Q: What does HSE06 on r2SCAN geometries give for an O atom (of a hydroxyl; neighbours In at 2.12 Å (which has 6 O), In at 2.31 Å (6 O); H at 0.988 Å; 0.99 Å from the defect) at interstitial H (charge -1; as a hydroxyl; nearest metals In at 2.6 Å, In at 2.6 Å, In at 2.8 Å, In at 2.9 Å and In at 3.0 Å) in amorphous form of In2O3 (remark: such values missed their lab check; a learned potential made the glass; it may ionize in a larger cell; metals trap two of the electrons, and in HSE06 such forms are almost never as stable as charge +1; includes a lasting rearrangement of the glass)?
A: The C_Q (e²qQ/h) of ¹⁷O is -3.95 MHz and the quadrupolar asymmetry is 0.76.

Task: estimate the r2SCAN (VASP) result for N_Si at the ESF on the (111) plane in cubic silicon (Fd-3m, cubic) (q = +1, with respect to the same defect in the bulk) (remark: not checked against measurements).
Answer: E_site at d = 1.2 Å from the fault center (cubic layer) 0.042 eV, site energy ΔE in a hexagonal (ABA) stacking environment, 2.0 Å from the central plane of the planar defect 0.030 eV, site energy ΔE in a hexagonal (ABA) stacking environment, 4.3 Å from the central plane of the planar defect 0.035 eV, E_site at d = 5.1 Å from the fault center (cubic layer) 0.005 eV and E_site at d = 13.8 Å from the fault center (cubic layer) 0.001 eV

Task: estimate the transition-state theory on optB88-vdW//r2SCAN+rVV10 result for the reaction O-H* + BCl3 → O-BCl2* + HCl on non-crystalline SiO2 with 4.1 surface OH groups per square nanometer (surface cell area 1.45 nm², p = 10 Pa) (remark: r2SCAN+rVV10 missed its lab check on sticking probabilities; one patch of a glass that a learned potential made; the slab has a lower form).
Answer: log10 of the site-normalized net reaction rate in s⁻¹ at 150 °C, with competing channels neglected 4.4, log10 of the site-normalized net reaction rate in s⁻¹ at 250 °C, with competing channels neglected 4.1, log10 of the site-normalized net reaction rate in s⁻¹ at 350 °C, with competing channels neglected 3.7 and log10 of the site-normalized net reaction rate in s⁻¹ at 450 °C, with competing channels neglected 3.3

Q: What does HSE06 on r2SCAN+rVV10 geometries give for ytterbium substituting for gallium at the 180-degree domain wall on (10-10) in wurtzite GaN (zigzag IDB* wall, defect charge q = 0, A_wall = 99 Å² per defect) (remark: not checked against measurements)?
A: The binding energy of the defect to the domain wall, positive for attraction is 0.105 eV and the absolute value of the defect energy difference between the two domains is 0.000 eV.

Q: What does r2SCAN give for cubic carbon (Fd-3m, cubic) ((100) equi-biaxial tensile straining with free Poisson relaxation perpendicular to the plane)?
A: The volume strain εV at 24% in-plane biaxial strain is 45.9 %, the volume strain εV at 26% in-plane biaxial strain is 49.5 %, the volume strain εV at 28% in-plane biaxial strain is 53.0 %, the volume strain εV at 30% in-plane biaxial strain is 56.5 % and the volume strain εV at 32% in-plane biaxial strain is 59.8 %.

Task: estimate the LC-ωPBE-D3(BJ)/SMD//B3LYP-D4 result for the aqueous cleavage of the Sn-O bond of Sn(OH)3-OSn(OH)3 (a cluster model of SnO2) by water (2 further explicit waters, in pure water, hydrolysis) (remark: this method missed its lab check; includes the metal's uptake of water; the metal may hold too few waters; forms with a further bridge, which can be much lower, were left out).
Answer: free energy of the pre-reaction complex with respect to the isolated reactants at 25 °C -68.5 kJ/mol and ΔGPC relative to isolated reactants (T = 25 °C) -27.9 kJ/mol

Q: What does r2SCAN + transition-state theory with a kT/h prefactor give for a regular In-O bond near the interface of amorphous SiO2 on amorphous InGaZnO4 (model 2) (0.2 Å into the amorphous SiO2 from interface 2, total charge 0, reaction: In-O + H2O → In-OH + H-O) (remark: one path at one site in one model; the bonds that change differ from those named; not checked against measurements)?
A: The base-10 logarithm of the reverse rate constant (s⁻¹) including zero-point energy at 125 °C is 6.5 and the base-10 logarithm of the reverse rate constant (s⁻¹) including zero-point energy at 400 °C is 9.4.

Q: What does r2SCAN-D4//PBE0-D3(BJ) give for the gas-phase reaction AlMeCl2(thf) → AlMeCl2 + THF (thf: tetrahydrofuran) (remark: this method missed its lab check)?
A: The BDE at 298 K is 132.0 kJ/mol.

Task: estimate the optB88-vdW//rev-vdW-DF2 result for PH3 adsorbed on IrAl(110) exposing both Al and Ir atoms (remark: the same calculation in rev-vdW-DF2 missed its lab check).
Answer: adsorption energy E_ads (negative = bound) -1.73 eV

Task: estimate the HSE06 (partly with r2SCAN force constants) + Boltzmann transport (3- and 4-phonon and isotope scattering) result for beta-Ga2O3 (C2/m) (averaged over directions) (remark: not checked against measurements).
Answer: lattice thermal conductivity (T = 300 K, boundary mean free path Λb = 20 nm) 5.64 W/m·K, lattice thermal conductivity (T = 300 K, boundary mean free path Λb = 100 nm) 9.08 W/m·K and lattice thermal conductivity (T = 300 K, boundary mean free path Λb = 1000 nm) 13.6 W/m·K

Q: What does HSE06 give for F on O's site next to Si on Hf's site in HfO2 (Pca21) (in its lowest form at each charge) (remark: not checked against measurements)?
A: The minimum principal component of the elastic dipole tensor, charge state -1, Fermi level at the valence band maximum (positive for expansion) is 8.9 eV, the second-largest principal value of the elastic dipole tensor Pij at q = -1 with the Fermi level at the valence band edge (positive sign for expansion) is 12.4 eV and the most positive principal value of the elastic dipole tensor for charge state -1, Fermi level pinned at the VBM (positive for an expansive defect) is 18.2 eV.

Q: What does r2SCAN+rVV10//rev-vdW-DF2 give for the reaction CH2NH2* → CHNH2* + H* on Si-terminated MnP-type RhSi(011) (axes b < a < c) (remark: the same calculation in rev-vdW-DF2 missed its lab check)?
A: The activation energy from the adsorbed reactant is 0.88 eV.

Task: estimate the rev-vdW-DF2 result for the reaction CC(O)O* → CO2* + C* on Mo(110) (remark: not checked against measurements).
Answer: reaction energy E_rxn, non-interacting separate adsorbates -0.49 eV

Q: What does optB88-vdW//rev-vdW-DF2 give for SiI3CH3 adsorbed on Si-terminated ZrSi2(021) (axes c < a < b) (remark: the same calculation in rev-vdW-DF2 missed its lab check on binding energies)?
A: The ΔG_ads (harmonic approximation, 200 °C, 10 Pa) is 0.47 eV, the ΔG_ads (harmonic approximation, 300 °C, 10 Pa) is 0.74 eV and the ΔG_ads (harmonic approximation, 400 °C, 10 Pa) is 1.00 eV.

Q: What does PBEsol give for substitutional Ga on the Ir site at the 1/2⟨110⟩ edge dislocation in cubic iridium (Fm-3m, cubic) (b = 1/2⟨110⟩, line direction ⟨112⟩, slip plane (111), defect spacing of 9.4 Å along the line)?
A: The Ga nearest-neighbour distance in bulk is 2.71 Å and the Lowdin charge of Ga, bulk is -0.77 e.

Q: What does transition-state theory on r2SCAN+rVV10 give for tetraisopropoxohafnium adsorbed on a full inhibitor layer of bis(dimethylamino)dimethylsilane (bound by SiMe2(NMe2)2 → SiC4H12N* + C2H6N*; 1.3 per nm²), less one molecule per cell, on clean W(110) (in-plane cell area 1.48 nm²) (remark: not checked against measurements; with estimated vibrations)?
A: The Arrhenius activation energy Ea,des for desorption of the intact molecule, T = 250 °C is 3.00 eV, the log₁₀ of the Arrhenius prefactor for desorption of the intact molecule, in s⁻¹, at 250 °C is 22.6, the log10 of the molecular desorption rate constant in s⁻¹ at 150 °C is -13.2, the log10 of the molecular desorption rate constant in s⁻¹ at 250 °C is -6.3 and the log10 of the molecular desorption rate constant in s⁻¹ at 350 °C is -1.7.

Q: What does r2SCAN give for an O atom (neighbours Ga at 1.85 Å (which has 4 O), Ga at 1.98 Å (5 O), In at 2.13 Å (5 O); 3.13 Å from the defect) at an O vacancy (charge 0; the missing O was bonded to 4 In; nearest metals In at 1.9 Å, In at 2.1 Å, In at 2.2 Å, Ga at 3.3 Å and In at 3.6 Å) in amorphous In-Ga-O with In:Ga = 1:2 (remark: such values missed their lab check; a learned potential made the glass)?
A: The C_Q (e²qQ/h) of ¹⁷O is 3.50 MHz and the quadrupolar asymmetry is 0.22.

Task: estimate the transition-state theory on r2SCAN+rVV10 (no better than guessing on published processes) result for the initial uptake of HfCl4 after the inhibitor butanal (100 Pa; a full layer wherever it stays) on bare TiN(100) vs. a-SiO2, σ(OH) = 4.1 nm⁻² (precursor supplied at 10 Pa) (remark: this method missed its lab check on sticking probabilities; first steps on ideal surfaces, not a film's selectivity; one patch of a glass that a learned potential made; the limits are for a further step that takes 1 s or no time; the slab has a lower form; this approach missed its lab check on selectivity; uptake on TiN(100) may be too high).
Answer: lower limit of log10(uptake rate on TiN(100) / uptake rate on SiO2) at 150 °C -3.9, lower limit of log10(uptake rate on TiN(100) / uptake rate on SiO2) at 250 °C -6.4, lower limit of log10(uptake rate on TiN(100) / uptake rate on SiO2) at 350 °C -8.0, upper-bound log10 uptake-rate ratio TiN(100)/SiO2 at 150 °C -1.9, upper-bound log10 uptake-rate ratio TiN(100)/SiO2 at 250 °C -2.5 and upper-bound log10 uptake-rate ratio TiN(100)/SiO2 at 350 °C -2.8

Task: estimate the DD-RSH-CAM result for Sb_Hf in tetragonal hafnium orthosilicate (I41/amd, tetragonal) (remark: this method missed its lab check).
Answer: maximum stable charge state, q_max 1 e and lowest thermodynamically stable charge state -1 e

Q: What does a collision-limit estimate on ωB97M(2)//PBE0-D3(BJ) give for the gas-phase reaction AlEt3(thf) → AlEt3 + THF (thf: tetrahydrofuran) (remark: not checked against measurements)?
A: The log10 of the upper-bound first-order rate constant (s⁻¹) in the high-pressure limit at 200 °C is 8.3, the log10 of the upper-bound first-order rate constant (s⁻¹) in the high-pressure limit at 300 °C is 10.1 and the log10 of the upper-bound first-order rate constant (s⁻¹) in the high-pressure limit at 400 °C is 11.4.

Task: estimate the r2SCAN result for a freestanding 0.76-nm-thick (110)-oriented thin film of cubic copper (Fm-3m, cubic) (6-layer slab at 300 K, current in the [1-10] direction) (remark: not checked against measurements).
Answer: ballistic conductance per unit width for a Fermi level shift of -0.2 eV 12.3 G₀/nm, ballistic conductance per unit width for a Fermi level shift of -0.1 eV 12.7 G₀/nm, ballistic conductance per unit width for a Fermi level shift of +0.1 eV 13.2 G₀/nm and ballistic conductance per unit width for a Fermi level shift of +0.2 eV 12.6 G₀/nm

Task: estimate the HSE06 result for an O vacancy in amorphous In-Zn oxide (In:Zn = 1:3) (mean over 11 sites with 1 In + 3 Zn around the O site) (remark: a learned potential made the glass; probably too shallow; leaves out levels buried in the valence band; some of its traps are shallow in r2SCAN, and may ionise in a larger cell).
Answer: filled KS defect level referenced to the conduction-band minimum, charge 0 -0.88 eV

Task: estimate the ωB97X-D3(BJ) result for a reaction intermediate of NbCl5 + Al(CH3)3 → Nb(CH3)Cl4 + Al(CH3)2Cl (ligand exchange, gas phase) (spin singlet, original and newly formed bonds coexisting).
Answer: Al–Cl distance (bond formed in the reaction) 2.23 Å and Mayer bond order of the new Al–Cl bond made by the reaction 0.63

Task: estimate the a collision-limit estimate on ωB97M(2)//PBE0-D3(BJ) result for the gas-phase reaction ReO3(NEtMe) → ReO3 + NEtMe (remark: not checked against measurements).
Answer: log10 of the upper-bound first-order rate constant (s⁻¹) in the high-pressure limit at 200 °C -20.3, log10 of the upper-bound first-order rate constant (s⁻¹) in the high-pressure limit at 300 °C -13.4 and log10 of the upper-bound first-order rate constant (s⁻¹) in the high-pressure limit at 400 °C -8.5